[PBEsol] Na2O in #224, in the Ag2O lattice: second-order elastic constant C11 = 47.78 GPa, second-order elastic constant C12 = 68.05 GPa, second-order elastic constant C44 = 7.84 GPa